At the r2SCAN+rVV10 on rescaled rev-vdW-DF2 geometries level, the Al-terminated Al$_3$Ti(110) surface with one Al atom at 4.0 Å depth replaced by W (remark: the same calculation in rev-vdW-DF2 missed its lab check on pure metals) shows a formation energy of substitutional W on the Al site (referenced to the elemental solids) of 1.16 eV.

At the r2SCAN + defect scattering theory level, interstitial hydrogen in orthorhombic ZrSi$_2$ (Cmcm) (remark: not checked against measurements) shows a Tr(Δρ$_0$)/(3c) (c → 0) of 4.31 μΩ cm per at.%, an a-axis residual resistivity per atomic percent in the dilute limit of 2.47 μΩ cm per at.%, a specific residual resistivity along the b axis (dilute limit) of 8.03 μΩ cm per at.% and a specific residual resistivity along the c axis (dilute limit) of 2.43 μΩ cm per at.%.

At the r2SCAN+rVV10//rev-vdW-DF2 level, the reaction [NiCl2]2(g) + 4 SiHCl3(g) → Ni2Si(s) + 3 SiCl4(g) + 4 HCl(g) (remark: this method missed its lab check, putting depositions too far uphill) shows an electronic energy change of the reaction, ΔE of -2.65 eV, a Gibbs free energy change at 200 °C for gaseous reactants and products each at 1 bar of -3.30 eV, a Gibbs free energy change at 300 °C for gaseous reactants and products each at 1 bar of -3.42 eV and a Gibbs free energy change at 400 °C for gaseous reactants and products each at 1 bar of -3.55 eV.

According to RPBE, Re at the Σ3 (112)[1-10] symmetric tilt grain boundary in bcc W (one solute atom per 0.74 nm²) (remark: the same calculation in r2SCAN missed its lab check) has an E$_{seg}$,min (from a bulk W substitutional site, negative if bound) of -0.25 eV.

According to PBE0-D3(BJ)//ωB97X-D3(BJ), the gas-phase dissociation CCl4 → CCl3 + Cl (remark: not checked against measurements) has a 0 K bond dissociation energy of 2.77 eV.

According to rev-vdW-DF2, cleavage of fluorine from surface-bound Al(CH$_3$)F$_2$, with Al(CH$_3$)F and F both staying adsorbed, on Al$_3$Ta(110) terminated by aluminum (remark: this method puts whole depositions too far uphill) has an energy of reaction with all species adsorbed separately of 0.73 eV.

At the transition-state theory on ωB97M-V//r2SCAN+rVV10 level, the reaction O-H* + HfCp(NMe2)3 → O-Hf(C5H5)(NMe2)2* + HNMe2 (HfCp(NMe2)3 = (cyclopentadienyl)tris(dimethylamido)hafnium) at a full inhibitor layer of trimethoxy(phenyl)silane (bound by SiPh(OMe)3 + H* → SiC8H11O2* + CH4O; 2.1 per nm²), less one molecule per cell, on amorphous SiO2 with 4.1 OH per nm² (1.45 nm² cell, gas at 10 Pa) (remark: not checked against measurements; one patch of a glass that a learned potential made; the reference layer relaxed to a lower form; the slab has a lower form; with estimated vibrations) shows an activation energy of the reaction from the adsorbed state, from the local Arrhenius slope at 250 °C of 0.18 eV, a log10 k$_{fwd}$ (k$_{fwd}$ in s⁻¹, adsorbed reactant) at 250 °C of 10.3, a log10(k$_{rev}$/s⁻¹) at 250 °C of 5.9 and a log10 of the reactive sticking coefficient at 250 °C of 0.0.

At the PBEsol + transition-state theory with r2SCAN vibrations level, Hf-Al divacancy in HfAl (Cmcm) (remark: the same calculation in r2SCAN missed its lab check on diffusion in compounds; a lower path may exist) shows a log10 D$_d$ ∥ a (defect diffusivity in cm²/s, T = 300 °C) of -7.8.

According to r2SCAN-D4//ωB97X-D3(BJ), gaseous WCl(NH2) (name: amidochlorotungsten) (remark: the singlet is spin-contaminated, so the true gap may differ much; a ground state's spin is unsure) has an electronic energy of the singlet state with respect to the quintet state of 0.54 eV.

According to hybrid DFT (HSE06), a defect pair of an oxygen monovacancy and an oxygen monovacancy in cubic Sc$_2$O$_3$ (Ia-3) (ground-state configuration in each charge state) (remark: the supercell may bias an open shell's anisotropy; not checked against measurements) has a lowest (most negative or least positive) strain derivative of the formation energy among defect orientations, (001) biaxial tension, charge state -1, Fermi level at the valence band maximum of -34 meV/%, a maximum dE_f/dε over defect orientations for biaxial tensile strain in the (001) plane, q = -1, E$_F$ at the VBM of 1 meV/%, a strain sensitivity of the defect formation energy under [110] uniaxial tensile stress, signed minimum over orientations (q = -1, Fermi level at VBM) of -36 meV/% and a formation energy change per unit tensile strain under [110] uniaxial stress, highest value over orientations, q = -1, E$_F$ at the valence band maximum of 16 meV/%.

According to unimolecular rate theory on ωB97M-V//PBE0-D3(BJ), gaseous Al(N(CH3)2)2(dmap) (10 Pa in 100 Pa of N2, dmap: 1-dimethylamino-2-propoxide) (remark: this method missed its lab check on main-group rates) has a log10 of the total unimolecular decomposition rate constant in s⁻¹ at 100 °C, one-step channels of -11.0, a log10 of the total unimolecular decomposition rate constant in s⁻¹ at 200 °C, one-step channels of -6.0, a log10 of the total unimolecular decomposition rate constant in s⁻¹ at 300 °C, one-step channels of -2.6, a log10 of the total unimolecular decomposition rate constant in s⁻¹ at 400 °C, one-step channels of -0.3 and a temperature for a total one-step unimolecular decomposition rate of 0.01 s⁻¹ of 325 °C.

At the transition-state theory on rev-vdW-DF2//r2SCAN+rVV10 level, the reaction Hf(OtBu)4 → C16H35HfO4* + H* (by C-H scission; Hf(OtBu)4 = tetrakis(tert-butoxo)hafnium) at a full inhibitor layer of 3-hexyne (bound by hexyne → C6H9* + ½ H2; 2.7 per nm²) on bare Cu(111) surface (1.48 nm² supercell, gas pressure 10 Pa) (remark: not checked against measurements; assumes that the H is carried off; the inhibitors move aside, over an unknown barrier; with estimated vibrations) shows a log10 of the net rate per site in s⁻¹ at 150 °C, ignoring competing reactions of -24.7, a log10 of the net rate per site in s⁻¹ at 250 °C, ignoring competing reactions of -21.0 and a log10 of the net rate per site in s⁻¹ at 350 °C, ignoring competing reactions of -18.5.

According to r2SCAN+rVV10, the reaction Si-N + CH3OH → Si-OCH3 + H-N of one molecule with one Si-N bond in amorphous SiN:H containing 20 at.% hydrogen (modeled as Si$_{44}$N$_{62}$H$_{26}$) (at one 1.74 Å bond picked as typical, with the attacked Si bonded to 1 H and 3 N, and the leaving N to 3 Si at angles of 111° and 126° to the bond, with the molecule beside it, before it reacts) (remark: the glass is a bond-switching model) has an internuclear distance r between the attacked silicon and the leaving nitrogen of 1.73 Å, a distance between the attacked Si and the O of the molecule of 4.38 Å, a d(O_molecule–H_transferred) of 0.98 Å and a distance d(N–H) between the leaving and transferred atoms of 5.13 Å.

At the DFT (r2SCAN) level, an O atom (bonded to 2 In and 1 Ga; 2.53 Å from the defect) at an O vacancy holding one H (charge -1; as H on metal; the missing O was bonded to 1 In and 2 Ga; nearest metals Ga at 1.6 Å, In at 2.1 Å, Ga at 2.5 Å, Zn at 3.4 Å and In at 3.5 Å) in low-density non-crystalline InGaZnO$_4$ (mass density 5.53 g/cm³) (remark: not checked against measurements; a learned potential made the glass; metals trap two of the electrons, and in HSE06 such forms are almost never as stable as charge +1; includes a lasting rearrangement of the glass; without the cell's charged background, about 0.2 eV higher per unit of positive charge; with the core hole its sign may differ) shows an initial-state contribution to the O 1s binding energy shift from the average over O atoms in the defect-free film of -0.41 eV and an initial-state contribution to the O 1s binding energy shift, referenced to the same atom with no defect present of -0.17 eV.

According to ωB97X-D3(BJ), gaseous AlOCl2 (name: dichlorooxoaluminium) has a net atomic charge of aluminum in the Hirshfeld scheme of 0.60 e, a net atomic charge of oxygen in the Hirshfeld scheme of -0.26 e, a Hirshfeld charge on each Cl atom of -0.17 e, a Hirshfeld spin on Al of 0.05, a Hirshfeld spin on O of 0.93 and a Hirshfeld spin population per Cl atom of 0.01.

At the ωB97M-V//ωB97X-D3(BJ) level, the electron-induced dipolar dissociation of gaseous GeF$_2$(OH) into GeF$_2$⁺ and OH⁻ (remark: not checked against measurements) shows a 0 K thermochemical limit for the reaction of 11.66 eV.